First-principles data

r²SCAN+D3(BJ) gives rhombohedral SnInTe [R-3m] a unit-cell parameter a of 4.457 Å, a c-axis lattice parameter of 37.66 Å, a theoretical density of 5.553 g/cc, an avg. NN distance rNN of 2.814 Å and an average spacing between adjacent layers of 12.55 Å.
HSE06 hybrid DFT gives a neutral Mn vacancy in Ti2MnFeRh2Al2 [P-4m2] (32-atom cell, from the pure elements) (remark: doubtful: it includes the strain energy of another functional's geometry) an E_f of -1.0 eV.
PET-OMAD-S (machine-learned potential) predicts that triclinic NaBH3 [P-1] has a ΔEf of -0.3 eV per atom.
DFT (PBEsol) predicts that the (110) surface of Hf4CoAg [P4/mmm] (8.9 Å film) has a work function of 3.9 eV.